Simulation summary

With DFT (r2SCAN), we obtain for Al4GeAs2Se (I-42m) (remark: doubtful) a harmonic average of the effective mass of holes over crystal directions of 0.542 m₀.